DFT results

formula	symmetry	system	functional	result
monoclinic TiAlTa2O8	#3	-	HSE	maximum local spin moment 0.837 Bohr magnetons
tetragonal MoWO6	#99	uniaxially strained by -2.4% along [110], zero transverse strain	HSE06@PBE	theoretical min. direct gap 1.455 eV
tetragonal RhCu3Al4	#123	-	rMS-RPBEl	average DOS within approximately ±0.2 eV of the Fermi level 0.332 states/eV per atom
rhombohedral InGa5B2As8	#160	-	PET-OMat-S (machine-learned potential)	GH 38.19 GPa; VRH-averaged elastic modulus E 95.97 GPa; elastic stiffness c11 112.8 GPa; elastic stiffness c12 39.95 GPa; elastic stiffness c13 34.71 GPa; elastic stiffness c33 150.2 GPa